| crystal | space group | case | method | remark | E_b to the dislocation (q = 0, E_b > 0 attractive) [eV] | E_b to the dislocation (q = +1, E_b > 0 attractive) [eV] | E_b to the dislocation (q = -1, E_b > 0 attractive) [eV] |
|---|---|---|---|---|---|---|---|
| silicon | Fd3̄m, cubic | N interstitial at the perfect 60° dislocation, Burgers vector 1/2⟨110⟩, line along ⟨110⟩, glide plane (111), core structure: glide set, with a 5/7 ring and its core atoms paired along the line, one defect per 15.4 Å of line | HSE06 on r2SCAN geometries | the same calculation in r2SCAN missed its lab check | 1.90 | 1.78 | 1.91 |